{"compound": "Mo(111) surface reaction H* + Al(CH3)* → CH4* + Al*", "method": "harmonic transition-state theory on rev-vdW-DF2", "remark": "this method missed its lab check on barriers", "log10 of the site-normalized forward rate constant in s⁻¹ at unit coverages, 200 °C": 4.4, "log10 of the site-normalized forward rate constant in s⁻¹ at unit coverages, 300 °C": 6.0, "log10 of the site-normalized forward rate constant in s⁻¹ at unit coverages, 400 °C": 7.1, "log10 of the reverse reaction rate per site in s⁻¹ at unit coverages and 300 °C": 6.5}